Calculated properties

Task: estimate the EV93 result for tetragonal Ti-Mn-Ir compound Ti₄MnIr (P4/mmm).
Answer: N(E) within ~0.4 eV of EF 1.149 states/eV per atom, spin polarisation near the Fermi level -17.16 % and largest local magnetic moment (spin contribution) 0.862 Bohr magnetons